Compound  Symmetry  Functional  Remark  Result
BeZnI2Br2  C2  DFT-LDA  -  hole mass (harmonic mean over directions) 1.587 m_e
ZnSnS2  No. 160  MGGAC  -  hole mass (harmonic mean over directions) 0.594 m_e
Mg2Hg4Se3S3  P1  rSCAN  -  hole mass (harmonic mean over directions) 0.217 m_e
YAgSe2  P-421m  r²SCAN+D3(BJ)-ATM  -  hole mass (harmonic mean over directions) 0.545 m_e
AlSiS3  No. 12  LMBJ  -  hole mass (harmonic mean over directions) 1.079 m_e
NbAu3Se4  No. 215  GGA-PBEsol  -  hole mass (harmonic mean over directions) 0.400 m_e; shear modulus (Hill average) 18.67 GPa; Young's modulus (Hill average) 47.80 GPa; elastic constant C11 72.61 GPa; elastic constant C12 17.98 GPa
CaMgIn4O8  Pm  PBEsol+D3(BJ)  doubtful: it relaxed to a cell whose proportions differ from the given one's by over 8%  hole mass (harmonic mean over directions) 2.916 m_e; energy of mixing from CaIn2O4 and MgIn2O4 in the P21/m structure 35.70 meV/atom
B4NP2As  No. 160  mBJ  -  hole mass (harmonic mean over directions) 0.335 m_e
SrBaI2Br2  No. 31  rev-vdW-DF2  -  hole mass (harmonic mean over directions) 0.862 m_e
SrHg3F8  Pm-3m  TASK  doubtful  hole mass (harmonic mean over directions) 2.765 m_e
Li2KSb  No. 38  r2SCAN meta-GGA  doubtful  hole mass (harmonic mean over directions) 0.435 m_e
Zn6Te5Se  No. 8  BLYP  -  hole mass (harmonic mean over directions) 0.200 m_e
Y2SiMoO8  No. 82  GGA-PBEsol  doubtful  hole mass (harmonic mean over directions) 3.795 m_e
HgNa2Cs2P2  No. 166  r2SCAN meta-GGA  doubtful  hole mass (harmonic mean over directions) 1.847 m_e
ZnCa2Te3  No. 164  r²SCAN+D4  -  hole mass (harmonic mean over directions) 0.349 m_e
Rb4H3Cl  No. 221  MVS  -  hole mass (harmonic mean over directions) 1.403 m_e
CdPb2O2ICl  No. 8  rVV10  -  hole mass (harmonic mean over directions) 1.663 m_e; shear modulus (Hill average) 12.46 GPa; Young's modulus (Hill average) 32.90 GPa; highest zone-centre vibration of the computed cell 435.8 cm⁻¹; energy of mixing from Pb2CdO2Cl2 and Pb2CdO2I2 in the C2/m structure 12.88 meV/atom; Poisson's ratio (Hill average) 0.321
SnGe5N8  No. 6  HSEsol+SOC  doubtful  hole mass (harmonic mean over directions) 4.798 m_e
Lu2MgO4  No. 74  HSE06 hybrid DFT  doubtful  hole mass (harmonic mean over directions) 1.846 m_e
ZrSr6O8  No. 225  vdW-DF  doubtful  hole mass (harmonic mean over directions) 1.361 m_e
BiCaS2Cl  No. 12  WC  -  hole mass (harmonic mean over directions) 1.821 m_e
SnAlNaTe4  No. 82  r2SCAN meta-GGA  doubtful  hole mass (harmonic mean over directions) 1.141 m_e
PbZn4S3Se2  C2/m  r2SCAN meta-GGA  -  hole mass (harmonic mean over directions) 0.341 m_e
SnBiF5  C2/c  GGA-PBEsol  doubtful  hole mass (harmonic mean over directions) 0.770 m_e
K6OPo2  No. 164  rev-vdW-DF2  -  hole mass (harmonic mean over directions) 0.722 m_e
Rb2Sb2STeSe2  P1  r²SCAN+D3(BJ)  -  hole mass (harmonic mean over directions) 2.618 m_e
Cd2Be2S3Se  R3m  GGA-PBEsol  -  hole mass (harmonic mean over directions) 0.467 m_e; shear modulus (Hill average) 26.25 GPa; Young's modulus (Hill average) 69.83 GPa; elastic constant C11 98.88 GPa; elastic constant C12 44.44 GPa
Mo2SnPbO8  P21  DFT-LDA  -  hole mass (harmonic mean over directions) 2.619 m_e
W2Y2Se9  No. 2  r2SCAN meta-GGA  -  hole mass (harmonic mean over directions) 0.970 m_e
ZnTiF6  Fm-3m  r²SCAN+D3(BJ)  doubtful  hole mass (harmonic mean over directions) 1.226 m_e
RuHfI6  No. 162  SCAN  doubtful  hole mass (harmonic mean over directions) 1.348 m_e
HfOsIrAl  F-43m  GGA-PBEsol  doubtful: the gap is so narrow that the bands may be inverted  hole mass (harmonic mean over directions) 0.101 m_e